* Ru(0001) with 1 ML of H in fcc sites, reacted NH (turned into NH2 (with H from the slab, on Ru)), coverage 0.99 per nm²: r2SCAN on r2SCAN+rVV10 geometries (remark: other products may be lower) work function with the adsorbate 4.51 eV
* bare Mo(110), intact adsorbed tBuCOOH, coverage 0.89 per nm²: r2SCAN on r2SCAN+rVV10 geometries work function with the adsorbate 3.86 eV
* Ir(111), with a quarter layer of O in fcc hollows (2×2), reacted COS (split into CO (on Ir) and S (on Ir)), coverage 0.98 per nm²: r2SCAN on r2SCAN+rVV10 geometries (remark: other products may be lower) work function with the adsorbate 5.68 eV
* Cu(111) (clean surface), intact adsorbed CH3, coverage 1.14 per nm²: r2SCAN on r2SCAN+rVV10 geometries work function with the adsorbate 4.48 eV